According to PET-OMat-S (machine-learned potential), orthorhombic titanium niobium nitride Ti2NbN3 [Pmmm, no. 47] has a polycrystalline shear modulus in the Voigt-Reuss-Hill approximation of 138.1 GPa, a Hill Young's modulus E_H of 354.8 GPa and a VRH Poisson's ratio of 0.284.

According to DFT (PBEsol), a (11-20)-oriented surface of rhombohedral InBP2 [R3m, no. 160] (film thickness 7.3 Å) has an electron affinity of 4.5 eV.

According to r2SCAN meta-GGA, orthorhombic Ga3AsSb2 [Cmc2_1, no. 36] has a theoretical minimum direct energy gap of 0.255 eV.

According to r2SCAN+D3(BJ), the (0001) surface of Li2MgPb [P63/mmc] (4.3 Å film) (remark: doubtful: it includes the strain energy of another functional's geometry) has a surface energy per unit area of 0.5 J m-2.

According to DFT (PBE), Bi substituting for Pd (site 2 of 3) in PdPtS2 [Pmm2] (1 in 6) has an a of 3.560 angstrom, a b of 6.211 angstrom, a unit cell dimension c of 10.86 angstrom, a doped-site bond distance d_avg, averaged over the 4 nearest neighbours of 2.727 angstrom and a ΔV_atom/V_atom of 4.522 %.

At the PET-OMat-S (machine-learned potential) level, a Bi dopant on a Ti site (Bi_Ti) in rutile TiO2 (1-in-8 replacement) shows a ΔE_sub of 6.8 eV.

At the DFT (PBE) level, a neutral As monovacancy (V_As) in rhombohedral lead palladium arsenide Pb2Pd3As [R-3m, no. 166] (simulation box of 24 atoms) shows a D(E) averaged from about 0.4 eV below to about 0.4 eV above E_F of 0.511 states/eV per atom.

According to DFT (PBEsol), tetragonal AlB2N3 [I-4m2, no. 119] has an a of 2.707 angstrom and a unit cell dimension c of 11.92 angstrom.

At the SCAN level, a sheet of W2MoS3Se3 [Cm] (2 layers) shows a theoretical bandgap energy of 1.3 eV.

According to HSEsol, a Bi dopant on a Se site (Bi_Se) (site 2 of 2) in hexagonal WSSe [P-6m2, no. 187] (1-in-16 replacement) (remark: doubtful: a missing or small moment may come from starting with too little spin, or none) has a theoretical HOMO-LUMO gap of 0.000 eV, a total magnetic moment per cell of 0.000 μ_B and a maximum site-projected spin moment of 0.000 μ_B.

According to DFT (PBEsol), Sb substituting for Ge (10-fold site) in MgAu2TiGe2 [R3m] (1 in 8) has a ΔE_sub of 0.5 eV.

At the DFT (PBE) level, a neutral Al vacancy (next to 2 Co and 6 Ni) in CoNi2Al3 [Cmmm] (24-atom cell, from the pure elements) shows a ΔE_f of 2.6 eV.

At the RPBE level, tetragonal SrCdSbF [P4/nmm, no. 129] shows a volume of 25 Å³/atom.

At the PW91 level, a (010)-oriented surface of FeB-type TiSi (film thickness 7.3 Å) shows a work function Φ of 3.7 eV.

At the DFT (PBEsol) level, an Al dopant on a Si site (Al_Si) (site 1 of 3) in orthorhombic ordered Si0.5Ge0.5 [Imm2, no. 44] (1-in-15 replacement) shows an a of 3.948 angstrom, a b of 3.950 angstrom, a unit cell dimension c of 16.63 angstrom, a doped-site bond distance d_avg, averaged over the 4 nearest neighbours of 2.454 angstrom and a ΔV_atom/V_atom of 0.833 %.

According to DFT (PBE), a (001)-oriented surface of B1 NbC (film thickness 11.2 Å) has a mean nearest-neighbor separation of 2.186 angstrom, a height difference between the highest and lowest nuclei in the film of 9.066 angstrom and a separation of the closest pair of atoms of 2.102 angstrom.

At the r2SCAN meta-GGA level, a (001)-oriented surface of orthorhombic nickel boride NiB [Cmcm, no. 63] (film thickness 7.4 Å) shows a D(E) averaged from about 0.2 eV below to about 0.2 eV above E_F of 0.301 states/eV per atom.

At the r2SCAN meta-GGA level, a (100)-oriented surface of tetragonal ordered Ga0.2Al0.8P [I-4, no. 82] (film thickness 4.4 Å) shows an ionization potential of 6.0 eV.

According to r2SCAN+D3(BJ)-ATM, an ultrathin sheet of monoclinic yttrium lutetium chloride YLuCl6 [C2, no. 5] (4-layer slab) has an ionization potential of 8.5 eV.

According to DFT-LDA, a neutral Nb monovacancy (V_Nb) (site 2 of 2) in orthorhombic ordered NbW0.5Mo0.5Se4 [Pmm2, no. 25] (vs. pure elements, 24 atoms/cell) (remark: doubtful: it includes the strain energy of another functional's geometry) has a ΔE_f of 4.5 eV.

According to DFT (PBEsol), the (0001) surface of Sc2O3 [R-3c] (7.1 Å film) has an electron affinity of 3.6 eV.

According to DFT (PBE), a (100)-oriented surface of monoclinic IrCo4 intermetallic [C2/m, no. 12] (film thickness 3.6 Å) has a mean nearest-neighbor separation of 2.404 angstrom, a height difference between the highest and lowest nuclei in the film of 2.631 angstrom and a separation of the closest pair of atoms of 2.376 angstrom.

According to r2SCAN meta-GGA, a (100)-oriented surface of orthorhombic Sn2CGe [Pmn2_1, no. 31] (film thickness 3.9 Å) has an electron affinity of 3.8 eV.

At the DFT-LDA level, a (100)-oriented surface of β-InGaO3 (film thickness 19.1 Å) shows an electron affinity of 5.3 eV.

At the PBE0+D3(BJ) level, a (100) thin film of ordered Sr0.5Ca0.5TiO3 (approx. thickness 8 Å, Se instead of the outermost O) shows an electron affinity of 5.2 eV.

According to DFT (PBE), a (11-20)-oriented surface of rhombohedral tungsten titanium carbide WTi3C4 [R-3m, no. 166] (film thickness 7.7 Å) has a D(E) averaged from about 0.2 eV below to about 0.2 eV above E_F of 0.368 states/eV per atom.

According to DFT-LDA, the (11-20) surface of AlInO3 [R3c] (10.3 Å film) has an electron affinity of 5.2 eV.

According to HSE06@PBE, a sheet of Bi3SbTe6 [Cm] (2 layers) has a theoretical minimum direct energy gap of 0.805 eV.

At the PBEsol0 level, cubic BaSrNiWO6 [F-43m, no. 216] shows a maximum site-projected spin moment of 1.727 μ_B.

At the PET-OMat-S (machine-learned potential) level, an ultrathin sheet of TiPt2TeSSe4 shows a formation energy of -0.5 eV atom⁻¹.

According to HSE06@PBE, antifluorite Li2S [Fm-3m] has a theoretical bandgap energy of 4.3 eV.

At the r2SCAN meta-GGA level, a neutral Tl-on-Cu antisite defect (Tl_Cu) in tetragonal copper thallium telluride Cu2TlTe2 [I4/mmm, no. 139] (simulation box of 25 atoms) shows a D(E) averaged from about 0.4 eV below to about 0.4 eV above E_F of 0.362 states/eV per atom.